r2SCAN meta-GGA run on FeN₂W [#194] finished: net magnetization = 1.00 μB/atom
r2SCAN+rVV10 run on I₇KTb₂ [#12] finished: enthalpy of formation = -1.57 eV/atom
r2SCAN meta-GGA run on AsGa₃₈N₃₇ [#143] finished: shear modulus = 110 GPa, E = 278 GPa
DFT (PBEsol) run on MgN₈Zr₆ [#225] finished: B0 = 243 GPa
r2SCAN meta-GGA run on Hf₄MgN₅ [#87], (001) facet finished: workfunction = 1.84 eV
r2SCAN+rVV10 run on Na3As [Fm-3m], (210) surface finished: γ_surf = 0.51 J/m2
r2SCAN meta-GGA run on Sc3TiAs4 [Cmmm] finished: shear modulus = 66 GPa, E = 161 GPa
r2SCAN+D3 run on Mg₅SSe₃Te [#160], temperature: 1000, phases: crystal finished: volume of the crystal at 1000 K from ab initio molecular dynamics = 21.90 Å3/atom
r2SCAN meta-GGA run on Cu₂HgSSe₃Sn [#8], v(Cu) (q = 0) defect, μ_Cu at the Cu-rich limit finished: defect formation enthalpy ΔHf = 0.54 eV
r2SCAN meta-GGA run on MoNbSi [#189] finished: shear modulus = 122 GPa, E = 310 GPa
r2SCAN meta-GGA run on Zn₃(AsO₄)₂ (zinc arsenate) [#146] finished: theoretical direct band gap = 3.09 eV
r2SCAN meta-GGA run on C₅Mo₃Zr₂ [#194], (101̄0) facet finished: workfunction = 3.57 eV
HSE06 hybrid DFT run on AlN₃Sc₂ [#12] finished: theoretical direct band gap = 2.11 eV
r2SCAN meta-GGA run on La6MoSb2 [P-62m] finished: D_calc = 6.73 g/cc, E_hull (compound itself excluded from the hull) = 118 meV per atom, cohesive energy = 4.42 eV/atom, total density of states (TDOS) at EF = 0.79 per eV per atom
HSE06 hybrid DFT run on O₁₂Sc₄Sn₃ [#2] finished: theoretical Eg = 4.86 eV
r2SCAN+rVV10 run on CdS₄SiSr [#82] finished: D_calc = 3.61 g/cc, cohesive energy = 4.22 eV/atom; vs measured: CdS4SiSr (orthorhombic): density 3.559 g/cm³ (single crystal, calculated from X-ray cell)
r2SCAN meta-GGA run on Ba3BN3 [P4/mmm], neutral N vacancy finished: change in net magnetic moment per vacancy = 0.00 μB
r2SCAN meta-GGA run on Ba2Sr2As3 [I213] finished: enthalpy of formation = -1.29 eV/atom
r2SCAN+rVV10 run on RhPt2SnBi2 [P-3m1], neutral Pt vacancy finished: change in net magnetic moment per vacancy = 0.00 μB
G0W0 with spin-orbit coupling run on As₁₀Bi₆O₂₃ [#1] finished: theoretical Eg = 3.18 eV
r2SCAN+U run on C₆Ni₂O₁₅Rb₂ [#167] finished: volume per atom = 13.7 Å3/atom
r2SCAN meta-GGA run on SSc₃Si₂ [#51] (remark: the magnetic order is undecided) finished: largest atomic magnetic moment = 0.18 μB, μ_0M_s = 0.04 T, absolute spin polarisation at the Fermi level = 15 %, energy gain of the FM state over the most stable alternative spin configuration = 0.0 meV per magnetic atom
r2SCAN+rVV10 run on As₃Ba₂SbTh₂ [#166], (0001) facet finished: γ_surf = 0.99 J/m2
r2SCAN meta-GGA run on YTh2GeSi4 [Amm2] finished: net magnetization = 0.00 μB/atom
r2SCAN meta-GGA run on Bi12RhTa2ReO28 [P1], (100) surface (remark: perhaps lowered by a distortion) finished: γ_surf = 0.74 J/m2
r2SCAN meta-GGA run on CsGa₂S₄Tl [#15] finished: shear modulus = 11 GPa, E = 29 GPa
r2SCAN+rVV10 run on Ga₆SeTe₅ [#2] finished: volume per atom = 29.5 Å3/atom
r2SCAN+rVV10 run on Ba₂Ge₃Pt₃ [#193] finished: enthalpy of formation = -0.57 eV/atom
r2SCAN meta-GGA run on CuNbO₃ [#12], (001) facet, on: cation finished: cation-site CO adsorption energy = -1.49 eV
r2SCAN meta-GGA run on AlFe₃Sc₂ [#166] finished: mean E_vac for a set of vacancies = 2.44 eV
r2SCAN meta-GGA run on TaNbO5 [P21/m] finished: volume per atom = 13.9 Å3/atom
r2SCAN meta-GGA run on RbZn2GaSe3S [C2/c] finished: shear modulus = 20 GPa, E = 51 GPa